MgCu₂WN₄ (space group I4̄2m), under uniaxial strain of +3% in the [100] direction by v2-sregTM -> near-Fermi-level density of states (DOS, window half-width ≈ 0.2 eV) 0.690 states/eV per atom